{"compound": "Ge(100)-(2×1), with one H on each dimer atom", "system": "(tert-butyl)phosphine adsorbed, 1.28 nm² cell", "method": "r²SCAN+rVV10", "shortest distance from the molecule's P to the surface's H [Å]": 2.98}